compound & symmetry & method & electrons per atom (filled shells, Dy 5d) & band centre from the Fermi level (filled shells, Dy 5d) [eV] & electrons per atom (filled shells, Ni 3d) & band centre from the Fermi level (filled shells, Ni 3d) [eV] & electrons per atom (filled shells, Ga 4s) & band centre from the Fermi level (filled shells, Ga 4s) [eV] \\
\hline
GaNiDy & Pnma & r2SCAN & 2.2 & -2.46 & 8.8 & -1.88 & 1.2 & -6.70 \\